{"formula": "defect chalcopyrite zinc aluminum telluride", "xc": "r2SCAN+rVV10", "mean Bader basin volume V_Bader of Zn [Å^3]": 17.0, "mean Bader basin volume V_Bader of Al [Å^3]": 8.5, "mean Bader basin volume V_Bader of Te [Å^3]": 44.7}
{"formula": "TiAgZn4", "sg": "P4/mmm", "xc": "r2SCAN", "ρλ along the worst axis [×10⁻¹⁶ Ω m²]": 24.8}